Simulation summary

r2SCAN+rVV10 run on unsupported 2-cation-layer (001) slab cleaved from ferroelectric o-HfO2 (Pca21), polar axis [001], adsorbed F⁻ on the + face and O → F on the − face, 1 each per 26 Å², faces named by the polarization before relaxation (remark: not checked against measurements; the film left that phase as it relaxed, and what it became depends on the search) finished: mean bond length of F bound to 1 cation (at the polarization's positive face) = 1.90 Å, mean Bader charge of F bound to 1 cation (at the polarization's positive face) = -0.69 e, average bond length d_avg of O coordinated to 2 metal atoms at the surface with positive polarization charge = 1.95 angstrom, mean net Bader charge of O coordinated to 2 metal atoms at the positive polar face = -1.20 e, average bond length d_avg of O coordinated to 3 metal atoms at the surface with positive polarization charge = 2.15 angstrom, mean net Bader charge of O coordinated to 3 metal atoms at the positive polar face = -1.26 e
r2SCAN+rVV10 run on a free-standing (010) film of 6 cation layers cut from polar orthorhombic (Pca21) ZrO2, polar axis c, with 1 × (O replaced by 2 F) on each face per 27 Å² cell (remark: not checked against measurements) finished: mean cation–fluorine bond length for 1-fold coordinated surface fluorine = 1.92 angstrom, avg. Bader charge of surface F (1-fold cation-coordinated) = -0.69 e, ⟨dM–F⟩ for surface μ_2-F = 2.12 angstrom, average Bader charge on surface F atoms bonded to 2 cations = -0.75 e, ⟨dM–O⟩ for surface μ_2-O = 1.97 angstrom, average Bader charge on surface O atoms bonded to 2 cations = -1.19 e